DFT results

Q: What does PBE+D3(BJ) give for Hf2ZrSe6 [P-3m1] ((0001) biaxial strain, ε = +2.4%)?
A: The unit-cell parameter a is 3.812 Å, the c-axis length is 18.01 Å, the ρ_calc is 6.755 g/cc, the average distance from each atom to its closest neighbor is 2.691 Å, the shortest Hf nearest-neighbour distance is 2.687 Å and the largest Hf–ligand distance in the first coordination shell is 2.687 Å.

Q: What does GGA-PBE give for Si3C2Ge [C2221]?
A: The unit-cell parameter a is 4.828 Å, the lattice constant b is 14.14 Å, the c-axis length is 4.789 Å, the ρ_calc is 3.675 g/cc and the average distance from each atom to its closest neighbor is 2.008 Å.

Task: estimate the GGA-PBE result for ordered Ta0.5Nb0.5N [Imm2] (+1% uniaxial strain parallel to [001]).
Answer: unit-cell parameter a 2.944 Å, lattice constant b 5.769 Å, c-axis length 5.165 Å, ρ_calc 11.43 g/cc, average distance from each atom to its closest neighbor 2.233 Å and shortest Nb nearest-neighbour distance 2.235 Å

Task: estimate the GGA-PBE result for AlB3N4 [P3m1] ((11-20) biaxial strain, ε = +1%).
Answer: unit-cell parameter a 2.724 Å, c-axis length 9.067 Å, ρ_calc 3.313 g/cc, average distance from each atom to its closest neighbor 1.600 Å, shortest N nearest-neighbour distance 1.539 Å and largest N–ligand distance in the first coordination shell 1.673 Å